When Mg<sub>2</sub>Cd<sub>2</sub>SSe<sub>3</sub> (#156) is calculated with PBEsol (remark: without LO-TO splitting), the highest phonon wavenumber at q = 0 (without LO–TO splitting) is 351 cm⁻¹. We ran PET-OMAD-S+D3(BJ) (machine-learned potential) on ZnBi<sub>2</sub>Te (#160) (cell parameters taken from ZnSb<sub>2</sub>Te) and found that its incompressibility is 58 GPa. We ran r2SCAN on LuSiO (#166) ([11-20]–[1-100] shear strain: +3.38%) and found that its electron effective mass m* is 0.27 mₑ. When rutile vanadium dioxide ([001]–[100] shear strain: +1.5%) is calculated with PBEsol, the calculated bandgap is 0.0 eV. Measurements on unstrained VO2 (monoclinic M1, P21/c) find an optical gap of 0.6 eV. When Ta<sub>3</sub>VCrN<sub>5</sub> (#160) is calculated with HSE06, the net spin moment is 0.4 μB/atom. We ran LDA on K<sub>2</sub>Ga<sub>2</sub>S<sub>3</sub>Se (#160) (remark: doubtful: it includes the strain energy of another functional's geometry) and found that its E<sub>form</sub> is -0.7 eV per atom. We ran PET-OMAD-S (machine-learned potential) on In<sub>6</sub>WO<sub>12</sub> (#148) (+2.4% strain applied along the [0001] axis) and found that its energy difference ΔE with respect to the unstrained lattice is 3.995 meV atom⁻¹ and its uniaxial stress σ (positive in tension) is 4.221 GPa. When SnMg<sub>2</sub>F<sub>6</sub> (#189) (+0.5% strain applied along the [0001] axis) is calculated with PBEsol, the energy difference ΔE with respect to the unstrained lattice is 0.012 meV atom⁻¹ and the uniaxial stress σ (positive in tension) is 0.408 GPa.